Calculations on Cl2 Cs2 F4 Ti1 (space group C2/m, No. 12) ((001) in-plane biaxial strain of -0.8%) with DSH yield a calculated energy gap of 8.05 eV.
Calculations on ordered Ba0.5Ca0.5Te (space group P4/mmm, No. 123) (same cell size and shape as SrCaTe2) with HSE06 hybrid DFT yield a calculated energy gap of 2.06 eV.
With HLE17, we obtain for Rb2Na2STe (space group P4mm) a calculated energy gap of 2.97 eV.
With HSE06 hybrid DFT, we obtain for ordered Cd0.5Zn0.5S0.625Se0.375 (space group P3m1, No. 156) a calculated energy gap of 1.60 eV.